{"formula": "A15 Cr", "case": "substitutional vanadium atom (14-fold site), substituted fraction x = 1/32", "xc": "r²SCAN-L", "density of states within about 0.4 eV of the Fermi level [states/eV per atom]": 0.795}
{"formula": "HgZnSSe", "sg": "Pm", "case": "neutral S vacancy (next to 3 Hg and 1 Zn), 32-atom cell, from the pure elements", "xc": "N12", "remark": "doubtful: it includes the strain energy of another functional's geometry", "formation energy [eV]": 1.34}
{"formula": "V₅S₄(101) slab", "sg": "I4/m", "case": "thickness t = 5.9 Å", "xc": "HISS", "work function [eV]": 3.83}
{"formula": "MgCd₃Zn₂Se₆", "sg": "P3m1", "xc": "hybrid DFT (HSE06)", "lattice constant a [Å]": 4.209, "lattice constant c [Å]": 20.80}
{"formula": "MgCdZnSe₃", "sg": "P3m1", "case": "neutral Cd on the Zn site (site 2 of 2), relative to the pure elements, supercell of 48 atoms", "xc": "PET-OMat-S+D3(BJ) (machine-learned potential)", "formation energy [eV]": 0.12}
{"formula": "WRhPt14", "sg": "P4/mmm", "case": "neutral W-on-Pt antisite (site 4 of 5), 32-atom cell, from the pure elements", "xc": "DFT-PBEsol", "formation energy [eV]": -1.30}
{"formula": "RuB", "case": "(11-20) film, about 7 Å thick, with Co for the outermost Ru", "xc": "DFT (r2SCAN)", "work function [eV]": 4.21}
{"formula": "CsTl₂NbTeSe₃", "sg": "Cm", "xc": "DFT-PBEsol", "hole mass (harmonic mean over directions) [m_e]": 0.408, "energy of mixing from CsTl2NbTe4 and CsTl2NbSe4 in the I-42m structure [meV/atom]": -6.127}